Simulation summary

## bare Ge(100), with buckled dimers (p(2×2)), O atom (bonded to C, and to Ge of the surface) of intact adsorbed acetic acid, coverage 0.78 per nm²
r2SCAN on r2SCAN+rVV10 geometries results
ground-state QTAIM charge of O: -1.23 e

## SiO2(101) (α-cristobalite, single SiOH: 4.9 nm⁻²), O atom (in ClH2OSi; bonded to H and Si; accepting an H bond from O, donating an H bond to O) of the adsorbed product of the step O-SiHCl2* + H2O → O-SiHCl(OH)* + HCl (earlier: SiHCl3 binds at O-H and loses Cl as HCl), surface coverage 0.61 nm⁻²
r2SCAN on r2SCAN+rVV10 geometries results
remark: the product may have lower forms
ground-state QTAIM charge of O: -1.46 e
net Bader charge of the core-ionized oxygen atom, core-hole charge included: -0.92 e
gain in QTAIM electron population of the adsorbate due to the core hole (exaggerates the charge transfer): 0.14

## IGZO (InGaZnO4) (P2/m, monoclinic), Mg_{Zn}-Si_{Ga} pair, Ga and Zn ordered in rows, charge +1, atom: O with 1 Si at 1.63 Å, 1 Mg at 2.01 Å and 1 Zn at 2.05 Å, 1.6 Å from the defect
r2SCAN results
O Bader charge q (ground state): -1.57 e
defect-induced change in the Bader charge on oxygen: -0.27 e

## clean m-ZrO2(-111), surface O atom (bonded to 3 Zr, and to C of the adsorbate; 0.4 Å below the adsorbate-free surface's top heavy atom) beside reacted hexafluorobutadiene (split into C4F4 (on O and Zr) and 2 × F (on Zr)), surface coverage 0.75 nm⁻²
r2SCAN on r2SCAN+rVV10 geometries results
remark: other products may be lower
ground-state QTAIM charge of O: -1.30 e
net Bader charge of the core-ionized oxygen atom, core-hole charge included: -0.78 e

## rutile tin dioxide (P42/mnm, tetragonal), In_{Sn}-H_{i} pair, charge state 0
r2SCAN results
Bader effective charge of an individual O atom at a distance of 1.2 Å from the defect center: -1.32 e
Bader effective charge of an individual O atom at a distance of 1.8 Å from the defect center: -1.28 e
Bader effective charge of an individual O atom at a distance of 2.3 Å from the defect center: -1.28 e
Bader effective charge of an individual O atom at a distance of 2.6 Å from the defect center: -1.28 e
Bader effective charge of an individual Sn atom at a distance of 2.6 Å from the defect center: 2.57 e
O Bader charge (mean of 3 atoms, 2.9 Å from defect centre): -1.29 e

## hydroxylated wz-ZnO(0001) (5.6 μ-OH nm⁻²), O atom (in C2H5O; bonded to C, and to Zn of the surface; accepting 2 H bonds from O) of reacted EtOH (split into C2H5O (on Zn) and H (on O)), surface coverage 0.92 nm⁻²
r2SCAN on r2SCAN+rVV10 geometries results
remark: the slab has an unscreened polarization field; other products may be lower
ground-state QTAIM charge of O: -1.23 e
net Bader charge of the core-ionized oxygen atom, core-hole charge included: -0.73 e
gain in QTAIM electron population of the adsorbate due to the core hole (exaggerates the charge transfer): 0.27

## monoclinic HfO2 (P21/c), interstitial O next to interstitial O, charge +2
r2SCAN results
Bader effective charge of an individual O atom at a distance of 0.4 Å from the defect center: -0.70 e
partial charge q from Bader analysis of one O atom 1.9 Å away from the defect center, the lower in signed value of 2 types there: -0.69 e
Bader charge of one O atom 1.9 Å from the defect center (higher value of the 2 types at that distance): -0.17 e
Hf Bader charge (mean of 2 atoms, 2.2 Å from defect centre): 2.64 e
Bader effective charge of an individual Hf atom at a distance of 2.3 Å from the defect center: 2.66 e
Bader effective charge of an individual O atom at a distance of 2.6 Å from the defect center: -1.35 e

## alpha-Al2O3 (R-3c), Ga on Al's site next to interstitial O, charge 0
r2SCAN results
Bader effective charge of an individual O atom at a distance of 2.6 Å from the defect center: -1.57 e
Bader effective charge of an individual Al atom at a distance of 2.8 Å from the defect center: 2.52 e
Bader effective charge of an individual O atom at a distance of 2.9 Å from the defect center: -1.68 e
O Bader charge averaged over 2 atoms of the type with the lower signed value among 2 types 3.0 Å from the defect center: -1.67 e
Bader charge of one O atom 3.0 Å from the defect center (higher value of the 2 types at that distance): -1.57 e
Bader effective charge of an individual O atom at a distance of 3.1 Å from the defect center: -1.68 e

## pristine W(110), O atom (bonded to H and C, and to W of the surface) of intact adsorbed iPrOH, surface coverage 0.88 nm⁻²
r2SCAN on r2SCAN+rVV10 geometries results
ground-state QTAIM charge of O: -1.24 e
net Bader charge of the core-ionized oxygen atom, core-hole charge included: -0.87 e
gain in QTAIM electron population of the adsorbate due to the core hole (exaggerates the charge transfer): 0.42

## cubic indium oxide, point defect N_{i}, charge +3, atom: O with 1 N at 1.28 Å and 2 In at 2.29 to 2.43 Å, 1.3 Å from the defect
r2SCAN results
O Bader charge q (ground state): -0.73 e

## monoclinic gallium oxide, point defect Sb_{Ga}, charge 0, on the Ga site with 6 O at 1.94 to 2.07 Å, atom: O with 2 Ga at 1.82 Å and 1 Sb at 2.15 Å, 2.1 Å from the defect
r2SCAN results
O Bader charge q (ground state): -1.32 e
defect-induced change in the Bader charge on oxygen: -0.02 e

## bare NiAl(110) surface, O atom (bonded to C) of intact adsorbed CO, surface coverage 1.08 nm⁻²
r2SCAN on r2SCAN+rVV10 geometries results
ground-state QTAIM charge of O: -1.14 e
net Bader charge of the core-ionized oxygen atom, core-hole charge included: -0.73 e
gain in QTAIM electron population of the adsorbate due to the core hole (exaggerates the charge transfer): 0.97

## ruthenium aluminide (RuAl) (Pm-3m, cubic), O bound to the Ru vacancy, O adjacent to 2 Al and 3 Ru
r2SCAN results
Bader charge on O: -1.44 e
QTAIM atomic basin volume of O: 10.4 Å^3

## TiN(001)/amorphous HfO2/TiN(001), O atom (bonded to 3 Hf at 2.01 to 2.27 Å; 1.7 Å from the defect's centre; 3.5 Å into the amorphous HfO2 from the electrode's outer plane) at an O vacancy (2.0 Å into the amorphous HfO2 from the electrode's outer plane) in a stack
r2SCAN results
remark: one small model of the interface; the stack has a lower, rebuilt form
ground-state QTAIM charge of O: -1.36 e
number of screening electrons drawn onto the core-hole atom in states within roughly 1 eV of the Fermi energy: 0.00

## pristine Ru(0001), O atom (bonded to S, and to Ru of the surface; one of 2 alike) of intact adsorbed SO2, surface coverage 0.99 nm⁻²
r2SCAN on r2SCAN+rVV10 geometries results
ground-state QTAIM charge of O: -1.15 e
net Bader charge of the core-ionized oxygen atom, core-hole charge included: -0.75 e
gain in QTAIM electron population of the adsorbate due to the core hole (exaggerates the charge transfer): 0.71

## TiN(111) with a complete O monolayer at the would-be N positions and 1/3 ML of H bound to O, surface O atom (bonded to 3 Ti, and to In of the adsorbate; level with the adsorbate-free surface's top heavy atom) beside intact adsorbed InMe3, surface coverage 1.08 nm⁻²
r2SCAN on r2SCAN+rVV10 geometries results
remark: an idealized termination
ground-state QTAIM charge of O: -1.28 e
net Bader charge of the core-ionized oxygen atom, core-hole charge included: -0.84 e

## ordered Hf0.5Zr0.5O2 (Pc, monoclinic), V_{O}-V_{O} pair, polar orthorhombic polymorph, Hf/Zr ordered on alternate (001) planes, net charge -2, on O sites with coordination shells [2 Hf at 2.04–2.13 Å + 1 Zr at 2.17 Å] and [2 Hf at 2.13–2.25 Å + 2 Zr at 2.13–2.26 Å]
r2SCAN results
remark: the vacancy's electrons may be shared out unevenly
Bader effective charge of an individual O atom at a distance of 2.9 Å from the defect center: -1.37 e
Bader effective charge of an individual Hf atom at a distance of 2.9 Å from the defect center: 2.30 e
Bader effective charge of an individual O atom at a distance of 3.1 Å from the defect center: -1.37 e
Bader effective charge of an individual Zr atom at a distance of 3.2 Å from the defect center: 2.39 e
Bader effective charge of an individual Hf atom at a distance of 3.2 Å from the defect center: 2.11 e
Bader effective charge of an individual O atom at a distance of 3.3 Å from the defect center: -1.34 e

## clean (001) face of TiSi2 in the C54 structure, O atom (bonded to H and C, and to Ti of the surface) of intact adsorbed acetylacetone (enol), surface coverage 0.64 nm⁻²
r2SCAN on r2SCAN+rVV10 geometries results
remark: the thin slab distorts; the surface is metastable, as it has a lower form
ground-state QTAIM charge of O: -1.17 e
net Bader charge of the core-ionized oxygen atom, core-hole charge included: -0.78 e
gain in QTAIM electron population of the adsorbate due to the core hole (exaggerates the charge transfer): 0.48

## TaN(001)/a-HfO2/TaN(001) stack with 4.8 extra O atoms per nm², O atom (bonded to 4 Hf at 2.06 to 2.56 Å; 3.8 Å into the amorphous HfO2 from the electrode's outer plane) in a stack
r2SCAN results
remark: one small model of the interface; the stack has a lower, rebuilt form
ground-state QTAIM charge of O: -1.34 e
number of screening electrons drawn onto the core-hole atom in states within roughly 1 eV of the Fermi energy: 0.00